{"compound": "bare germanium (001) surface with a 2×1 reconstruction", "system": "band of the Si-Si stretch of SiH3 bonded to Si (one mode per cell) at the reacting site after the step Si2H6(g) → Si2H5* + H* (at neighbouring atoms of two dimers in one row (bare Ge and bare Ge)), 2.6 nm² cell", "method": "r2SCAN+rVV10", "remark": "not checked against measurements; the product may have lower forms", "IR band intensity per simulation cell (electric field along the surface normal) [km/mol]": 0.9}
{"compound": "amorphous InGaZnO4 surface with 6.9 OH groups per nm²", "system": "band of the rock of CH3 bonded to C (the 2nd highest in wavenumber of 3 such; 2 modes per cell) at the reacting site before the step O-H* + O-SiH2(NHtBu)* → (O)2SiH2* + tBuNH2 (earlier: SiH2(NHtBu)2 binds at O-H and loses NHtBu as tBuNH2), 1.2 nm² cell", "method": "rev-vdW-DF2", "remark": "not checked against measurements; one small patch, and a learned potential made the glass", "IR band intensity per simulation cell (electric field along the surface normal) [km/mol]": 1.4}
{"compound": "hydroxylated (0001) surface of α-Al2O3 at a bridging OH coverage of 15.3 nm⁻²", "system": "band of the bend of CH bonded to two C and Ru (mixed with the C-C stretch of CH bonded to two C and Ru; wag of CH2 bonded to two C; the highest in wavenumber of 7 such; 2 modes per cell) at the reacting site after the step Ru(chd)(CO)3 → Ru(chd)(CO)2* + CO (chd = 1,3-cyclohexadiene), 1.4 nm² cell", "method": "PBEsol", "remark": "not checked against measurements; the product may have lower forms", "IR band intensity per simulation cell (electric field along the surface normal) [km/mol]": 3.6}
{"compound": "β-Si3N4(0001) with NH2 and NH coverages of 6.0 and 6.0 nm⁻²", "system": "band of the free N-H stretch of hydrogen-bonded NH2 bonded to Si (the higher in wavenumber of 2 such; one mode per cell) at the reacting site after the step N-HfCl(NH2)2* + NH3 → N-Hf(NH2)3* + HCl (earlier: HfCl4 binds at N-H and loses Cl as HCl, then NH3 replaces the grafted group's Cl with NH2, releasing HCl (twice)), 1.5 nm² cell", "method": "rev-vdW-DF2", "remark": "not checked against measurements; the product may have lower forms", "IR band intensity per simulation cell (electric field along the surface normal) [km/mol]": 0.8}
{"compound": "α-cristobalite SiO2(101) surface with 4.9 single silanol groups per nm²", "system": "band of the S-H stretch of SH bonded to Hf (one mode per cell) at the reacting site after the step O-HfI3* + H2S → O-HfI2(SH)* + HI (earlier: HfI4 binds at O-H and loses I as HI), 1.6 nm² cell", "method": "r2SCAN+rVV10", "remark": "not checked against measurements; the product may have lower forms", "IR band intensity per simulation cell (electric field along the surface normal) [km/mol]": 0.1}
{"compound": "ZB ZnS(110) at a coverage of 1 H2S per top-layer Zn (2/3 as H2S*, 1/3 as SH* + H*)", "system": "band of the torsion of SH2 bonded to Zn (one mode per cell) at the reacting site after the step S-H* + MoO2Cl2 → S-MoO2Cl* + HCl, 1.2 nm² cell", "method": "r2SCAN+rVV10", "remark": "not checked against measurements; the product may have lower forms; less sure, as it couples to atoms that were held", "IR band intensity per simulation cell (electric field along the surface normal) [km/mol]": 2.3}
{"compound": "bare Mo(110) surface", "system": "band of the antisymmetric C-H stretch of CH3 bonded to C (2 modes per cell) at the reacting site after the step EtSH → SEt* + H* (EtSH dissociates at a bond to H), 1.1 nm² cell", "method": "r2SCAN+rVV10", "remark": "not checked against measurements; the product may have lower forms", "IR band intensity per simulation cell (electric field along the surface normal) [km/mol]": 7.2}
{"compound": "AlN(10-10) with 1 ML OH atop surface Al and 1 ML H atop surface N (one per site)", "system": "band of the antisymmetric Al-N stretch of NH bonded to three Al (one mode per cell) at the reacting site after the step O-H* + HfCl4 → O-HfCl3* + HCl, 0.9 nm² cell", "method": "PBEsol", "remark": "not checked against measurements; the product may have lower forms", "IR band intensity per simulation cell (electric field along the surface normal) [km/mol]": 1.2}